First-principles data

| Compound | Space group | System | Theory | Conduction band minimum below the vacuum level [eV] |
|---|---|---|---|---|
| Ba6PtS5 | C2/m | (010) surface, 20.1 Å film | rev-vdW-DF2 | 2.4 |
| Tl2PtCl5Br (100) | I4mm | 6.9 Å film | LDA | 5.3 |